{"compound": "B2AsP", "space_group": "Pmc21, no. 26", "method": "r²SCAN", "ΔE_mix vs. P63mc BP and P63mc BAs [meV per atom]": 8.456}